According to PBEsol on HSE06 geometries, the C–Si complex (C_{N}–Si_{N}) in β-trisilicon tetranitride (#176) (charge +1, spin 1/2, on the N site with 3 Si at a mean 1.73 Å and the N site with 3 Si at a mean 1.73 Å, about C1 symmetry, nucleus: Si with 3 N at 1.69 to 1.70 Å and 1 Si at 2.32 Å, 2.32 Å from the atom with the most spin) (remark: this charge is never the stable one; the isotropic part lacks core polarization) has a ²⁹Si isotropic hf coupling (Axx + Ayy + Azz)/3 of -96.9 MHz and a ²⁹Si anisotropic HFCC A_aniso (A∥ = A_iso + 2A_aniso) of -18.6 MHz.
At the PBEsol on HSE06 geometries level, the B–B complex (B_{Si}–B_{Si}) in zinc-blende carborundum (3C polytype, charge -1, spin 1/2, about Cs symmetry, nucleus: Si with 4 C at 1.87 to 1.90 Å, 1.87 Å from the atom with the most spin, mean of 2 alike) (remark: the isotropic part lacks core polarization) shows a ²⁹Si isotropic hf coupling (Axx + Ayy + Azz)/3 of 20.2 MHz and a ²⁹Si anisotropic HFCC A_aniso (A∥ = A_iso + 2A_aniso) of 0.42 MHz.
At the HSE level, the Al–Al complex (Al_{Si}–Al_{Si}) in sinoite (disilicon dinitride oxide) (charge 0, spin 1, about C1 symmetry, nucleus: Si with 1 O at 1.61 Å and 3 N at 1.71 to 1.73 Å, 1.73 Å from the atom with the most spin) (remark: the isotropic part lacks core polarization) shows a ²⁹Si isotropic hf coupling (Axx + Ayy + Azz)/3 of 14.4 MHz and a ²⁹Si anisotropic HFCC A_aniso (A∥ = A_iso + 2A_aniso) of -0.30 MHz.
According to r2SCAN on HSE06 geometries, the Au–Cr complex (Au_{Si}–Cr_{i}) in elemental silicon-I (charge 0, spin 3/2, about C3v symmetry, nucleus: Si with 4 Si at 2.32 to 2.35 Å, 4.83 Å from the atom with the most spin, mean of 3 alike) (remark: may be spin-contaminated; sensitive to the k-mesh; the isotropic part lacks core polarization) has a ²⁹Si isotropic hf coupling (Axx + Ayy + Azz)/3 of -9.66 MHz and a ²⁹Si anisotropic HFCC A_aniso (A∥ = A_iso + 2A_aniso) of -0.20 MHz.
According to HSE, Zr on Si's site next to interstitial O in α-quartz SiO2 (P3221) (charge +1, spin 1/2, about C1 symmetry, nucleus: Si with 4 O at 1.60 to 1.62 Å, 3.61 Å from the atom with the most spin) (remark: the isotropic part lacks core polarization) has a ²⁹Si isotropic hf coupling (Axx + Ayy + Azz)/3 of 0.73 MHz and a ²⁹Si anisotropic HFCC A_aniso (A∥ = A_iso + 2A_aniso) of -0.30 MHz.
At the PBEsol on HSE06 geometries level, the F–O complex (F_{i}–O_{i}) in zinc-blende Si0.5Ge0.5 (an ordered alloy, charge 0, spin 1/2, about Cs symmetry, nucleus: Si with 4 Ge at 2.38 to 2.40 Å, 2.38 Å from the atom with the most spin) (remark: this charge is never the stable one; sensitive to the k-mesh; the isotropic part lacks core polarization) shows a ²⁹Si isotropic hf coupling (Axx + Ayy + Azz)/3 of -15.4 MHz and a ²⁹Si anisotropic HFCC A_aniso (A∥ = A_iso + 2A_aniso) of -3.12 MHz.
At the HSE level, a vacancy of O next to a vacancy of Si in ZrSiO4 (I41/amd) (charge -1, spin 1/2, about C1 symmetry, nucleus: Si with 4 O at 1.62 to 1.63 Å, 3.74 Å from the atom with the most spin) (remark: this charge is never the stable one; the isotropic part lacks core polarization) shows a ²⁹Si isotropic hf coupling (Axx + Ayy + Azz)/3 of -24.5 MHz and a ²⁹Si anisotropic HFCC A_aniso (A∥ = A_iso + 2A_aniso) of -2.76 MHz.
At the HSE level, the Mg–Si complex (Mg_{Al}–Si_{Al}) in 2H-aluminium nitride (charge +1, spin 1/2, about C1 symmetry, nucleus: Si with 4 N at 1.74 to 1.79 Å, part of the defect, 3.78 Å from the atom with the most spin) (remark: the isotropic part lacks core polarization) shows a ²⁹Si isotropic hf coupling (Axx + Ayy + Azz)/3 of 1.03 MHz and a ²⁹Si anisotropic HFCC A_aniso (A∥ = A_iso + 2A_aniso) of -0.23 MHz.
According to PBEsol on HSE06 geometries, the Ga–Si complex (Ga_{Ge}–Si_{Ge}) in argutite (germanium oxide) (charge 0, spin 1/2, about Cs symmetry, nucleus: Si with 6 O at 1.74 to 1.84 Å, part of the defect, 1.84 Å from the atom with the most spin) (remark: the isotropic part lacks core polarization) has a ²⁹Si isotropic hf coupling (Axx + Ayy + Azz)/3 of 13.2 MHz and a ²⁹Si anisotropic HFCC A_aniso (A∥ = A_iso + 2A_aniso) of -0.18 MHz.
According to DD-PBE0 on HSE06 geometries, a substitutional Sb impurity at the Hf site in hafnon (hafnium orthosilicate) (charge -2, spin 1/2, about D2d symmetry, nucleus: Si with 4 O at 1.61 to 1.65 Å, 3.03 Å from the atom with the most spin, mean of 2 alike) (remark: this charge is never the stable one; the isotropic part lacks core polarization) has a ²⁹Si isotropic hf coupling (Axx + Ayy + Azz)/3 of 5.21 MHz and a ²⁹Si anisotropic HFCC A_aniso (A∥ = A_iso + 2A_aniso) of -0.15 MHz.
According to r2SCAN on HSE06 geometries, the Si–Si complex (Si_{Al}–Si_{Al}) in sapphire (aluminium oxide) (charge +1, spin 1/2, about C1 symmetry, nucleus: Si with 3 O at 1.70 to 1.73 Å, part of the defect and with the most spin) (remark: this charge is never the stable one; the isotropic part lacks core polarization) has a ²⁹Si isotropic hf coupling (Axx + Ayy + Azz)/3 of -2349 MHz and a ²⁹Si anisotropic HFCC A_aniso (A∥ = A_iso + 2A_aniso) of -49.7 MHz.
At the DD-PBE0 on HSE06 geometries level, the O–Si complex (O_{As}–Si_{Ga}) in zinc-blende gallium(III) arsenide (charge -1, spin 1/2, about Cs symmetry, nucleus: Si with 1 O at 1.60 Å and 3 As at 2.37 to 2.50 Å, part of the defect, 3.8 Å from the atom with the most spin) (remark: this charge is never the stable one; rough, as it's sensitive to the k-mesh; the isotropic part lacks core polarization) shows a ²⁹Si isotropic hf coupling (Axx + Ayy + Azz)/3 of 0.23 MHz and a ²⁹Si anisotropic HFCC A_aniso (A∥ = A_iso + 2A_aniso) of 0.14 MHz.
At the r2SCAN on HSE06 geometries level, the Si–vacancy complex (Si_{B}–v_{N}) in zinc-blende boron nitride (charge -1, spin 1/2, about C1 symmetry, nucleus: Si with 3 N at 1.89 to 1.97 Å and 3 B at 2.00 to 2.14 Å, part of the defect, 2.14 Å from the atom with the most spin) (remark: the isotropic part lacks core polarization) shows a ²⁹Si isotropic hf coupling (Axx + Ayy + Azz)/3 of 29.8 MHz and a ²⁹Si anisotropic HFCC A_aniso (A∥ = A_iso + 2A_aniso) of -30.7 MHz.